DFT results

When Nb$_{2}$Co$_{2}$InBi (I$\bar{4}$2d, #122) (temperature: 900, bands: hse06, carriers: electrons, doping: 19) is calculated with strained cells' levels (r²SCAN, without spin-orbit coupling), the electron deformation potential is 0.2 eV.

When MgCd$_{2}$ZnAs$_{4}$ (P2$_{1}$, #4) (temperature: 600, bands: hse06, carriers: electrons, doping: 19) is calculated with strained cells' levels (r²SCAN, without spin-orbit coupling), the electron deformation potential is 2.1 eV.

When LiCuCl$_{4}$ (P2$_{1}$/c, #14) is calculated with strained cells' levels (r²SCAN, without spin-orbit coupling), the electron deformation potential is 0.4 eV.

When CuTeCl$_{5}$ (C2, #5) (temperature: 300, bands: hse06, carriers: electrons, doping: 19) is calculated with strained cells' levels (r²SCAN, without spin-orbit coupling), the electron deformation potential is 1.8 eV.

When Sb$_{2}$TeSe$_{2}$ (R3m, #160) (temperature: 600, bands: hse06, carriers: electrons, doping: 19) is calculated with strained cells' levels (r²SCAN, without spin-orbit coupling), the electron deformation potential is 4.3 eV.

We ran strained cells' levels (r²SCAN, without spin-orbit coupling) on BiRhSe (P2$_{1}$3, #198) (temperature: 600, bands: hse06, carriers: electrons, doping: 19) and found that its electron deformation potential is 3.2 eV.

When SiAsTe (Pnna, #52) (temperature: 600, bands: hse06, carriers: electrons, doping: 19) is calculated with strained cells' levels (r²SCAN, without spin-orbit coupling), the electron deformation potential is 2.0 eV.

We ran strained cells' levels (r²SCAN, without spin-orbit coupling) on GaAlTe$_{2}$ (R3m, #160) (temperature: 600, bands: hse06, carriers: electrons, doping: 19) and found that its electron deformation potential is 2.2 eV.